When a substrate-free Hf₀.₅Zr₀.₅O₂ film with a thickness of 8 cation layers, cut parallel to the (101) plane of the polar Pca21 crystal (polar axis c, Hf and Zr in alternate planes, with 1 × (O replaced by NH) on each face per 37 Å² cell) is calculated with PBEsol on r2SCAN+rVV10 geometries (remark: not checked against measurements; sensitive to the arrangement of H), the vacuum level (VL) offset of the +P face with respect to the −P face is -1.50 eV.